Computed values

Pb_Si in β-tin elemental silicon in I4_1/amd (1 in every 32 substituted) was studied in PBEsol, where its lattice parameter a equals 4.792 Å, its unit-cell edge length c equals 2.732 Å, its average nearest-neighbor distance at the 6-coordinate dopant site equals 2.853 Å and its relative change in volume per atom equals 3.905 %.